Computed values

At the PBEsol level, Al$_2$BaS$_4$ [No. 97] shows a polycrystalline shear modulus in the Voigt-Reuss-Hill approximation of 21.21 GPa, a Young's modulus E in the Hill approximation of 53.31 GPa, an elastic stiffness constant C$_{11}$ of 59.15 GPa, an elastic stiffness constant C$_{12}$ of 18.87 GPa and an elastic stiffness constant C$_{13}$ of 19.13 GPa.

According to SevenNet-0 (machine-learned potential), NaMgBN2 [I-4m2] has a polycrystalline shear modulus in the Voigt-Reuss-Hill approximation of 11.14 GPa, a Young's modulus E in the Hill approximation of 31.81 GPa, an elastic stiffness constant C$_{11}$ of 78.92 GPa, an elastic stiffness constant C$_{12}$ of 75.55 GPa, an elastic stiffness constant C$_{13}$ of 57.77 GPa and an elastic stiffness constant C$_{33}$ of 120.1 GPa.